First-principles data

We ran PBE0-D3(BJ)/SMD//B3LYP-D4 on Ge-Ge oxidation in Ge(SiH3)2(OH)-GeH3 (SiGe model cluster) by H2O2(aq) (+3 explicit H2O, 1 M etchant, 1-step oxidation) (remark: this method missed its lab check) and found that its Gibbs energy of the transition state relative to the separated reactants (2 Ge-O bonds form, Ge-Ge breaks and O-O breaks, 25 °C) is 138.1 kJ/mol.
We ran PBE0-D3(BJ)/SMD//B3LYP-D4 on the wet-etch step in which aqueous OH⁻ breaks the Sc-O bond of the Sc2O3 cluster model ScF2(H2O)-OSc(OH)2(H2O) (reactants plus 3 explicit H2O, etchant conc. 1 M, hydrolysis route) (remark: this method missed its lab check; includes the metal's uptake of water; the metal may hold too few waters; forms with a further bridge, which can be much lower, were left out) and found that its Gibbs energy of the transition state relative to the separated reactants (Sc-O breaks and H transfer, 25 °C) is -46.0 kJ/mol and its Gibbs energy of the product complex relative to the separated reactants (25 °C) is -61.7 kJ/mol.